SiH2F adsorbate on Rh(211) by RPBE//rev-vdW-DF2 (remark: the same calculation in rev-vdW-DF2 missed its lab check; a bond is so stretched that an adsorbate may be little more than its pieces; some starts fell apart, so it may be short-lived) → formation energy taking HF(g), SiH4(g) and H2(g) as reference states -2.36 eV
alpha-alumina (space group #167), oxygen-oxygen pair (O_{i}–O_{i}), charge +2, spin 1, about C1 symmetry, nucleus: O with 1 O at 1.31 Å and 1 Al at 1.80 Å, part of the defect, 2.67 Å from the atom with the most spin by DFT-HSE06 → smallest-magnitude principal value of the ¹⁷O hyperfine tensor 16.1 MHz, intermediate-magnitude principal value of the ¹⁷O hyperfine tensor 17.6 MHz, principal component of A(¹⁷O) with the largest absolute value -80.5 MHz, core-polarization contribution to the ¹⁷O isotropic hyperfine coupling constant 25.7 MHz
Cu (copper) (space group #225), substitutional Cr on the Cu site at the 1/2⟨110⟩ 60° dislocation, Burgers vector b = 1/2⟨110⟩, ξ = ⟨110⟩, glide on (111), linear defect density of 1 per 7.6 Å by DFT-PBEsol → distance between Cr and its closest neighboring atom at the core 2.48 angstrom, Loewdin partial charge of the chromium atom at the dislocation core 0.08 e, Hirshfeld moment on the Cr atom at the dislocation core 3.12 Bohr magnetons, core-centre distance of the minimum-energy site 3.5 angstrom, ΔV/V (Voronoi) of its most favorable site in the clean core 5.9 %
subsurface O interstitial in CoSi(100) (Co/Si termination), O coverage of 1.3 atoms/nm², most favorable site 2.15 to 4.3 Å beneath the surface by r2SCAN+rVV10 on rescaled rev-vdW-DF2 geometries (remark: the same calculation in rev-vdW-DF2 missed its lab check on pure metals; the slab may have a lower magnetic state) → energy with respect to surface-adsorbed O 3.62 eV
p(2×2)-O/Ir(111) (0.25 ML, fcc hollow), Zn atom (in CH3Zn; bonded to C, and to 3 Ir of the surface) of reacted ZnMe2 (split into CH3Zn (on Ir) and CH3 (on Ir)), surface coverage 0.98 nm⁻² by r2SCAN ΔSCF on r2SCAN+rVV10 geometries (remark: not checked against measurements; other products may be lower) → core-level Zn 2p3/2 binding-energy shift (relative to Zn bonded to 2 C in gaseous ZnMe2, after adding the adsorbate-free surface's work function) -2.09 eV, initial-state part of the Zn 2p3/2 shift (relative to Zn bonded to 2 C in gaseous ZnMe2, after adding the adsorbate-free surface's work function) 0.89 eV, final-state (screening) part of the Zn 2p3/2 shift (relative to Zn bonded to 2 C in gaseous ZnMe2, after adding the adsorbate-free surface's work function) -2.98 eV
SiCl3OC(CH3)(CHC(CH3)(O)) on the Ni/Si-terminated NiSi(111) surface by detailed balance with unit sticking on r2SCAN+rVV10//rev-vdW-DF2 (remark: the same calculation in rev-vdW-DF2 missed its lab check on binding energies; a lower, chelated state may have been missed) → log10 k_des(200 °C) in s⁻¹ -5.2, log10 k_des(300 °C) in s⁻¹ -1.0, log10 k_des(400 °C) in s⁻¹ 2.0
the gas-phase ion-pair formation e⁻ + AlH2(SiH3) → AlH2⁺ + SiH3⁻ + e⁻ by ωB97M-V//ωB97X-D3(BJ) (remark: not checked against measurements) → thermochemical threshold E_th(0 K) 8.53 eV
amorphous InGaZnO4 of low density (5.53 g/cm³), Ga atom (bonded to 4 O; to 5 O without the defect; 2.80 Å from the defect) at an O vacancy holding two H (charge +2; as one H on metal and a hydroxyl; the missing O was bonded to 1 Ga and 2 Zn; nearest metals Ga at 2.1 Å, Zn at 2.2 Å, Zn at 2.5 Å, Zn at 3.3 Å and Ga at 3.9 Å) by LAK on r2SCAN geometries (remark: such values missed their lab check; a learned potential made the glass) → C_Q (e²qQ/h) of ⁷¹Ga 19.7 MHz
CH2CHCH2 on Si-terminated CoSi2(111) by rev-vdW-DF2 → total net Bader charge summed over the adsorbate atoms -0.85 e, adsorption-induced work function change at a coverage of one adsorbate per 1.12 nm² -0.66 eV, highest harmonic wavenumber of the adsorbate 3056 cm^-1
Cu single atom on pristine 1H-phase MoS2 monolayer, free-standing, at the top of the penetration barrier by r2SCAN+rVV10 → E_def of the sheet 3.84 eV
interfacial Al in the Rh(111)/Ti-TiN(111) coincidence interface (Ti-terminated TiN), 1.00 nm² of interface per solute atom, surface cell ratio 16:13, relative rotation 13.9°, residual TiN strain -0.4% / -0.4% by RPBE (remark: not checked against measurements; an idealized interface, with no sites tried inside the TiN) → solute segregation energy to the lowest-energy site from a substitutional site in bulk Rh (negative if bound) 0.00 eV
2H-molybdenum disulfide (space group #194), vacancy-nitrogen pair (V_{S}–N_{S}), 2H polytype, at the measured lattice, charge +1, C3v symmetry, local vibrational mode: the highest of 2, 2-fold degenerate by RPBE (remark: the structure may be metastable in r2SCAN) → harmonic wavenumber ν̃ 686 cm^-1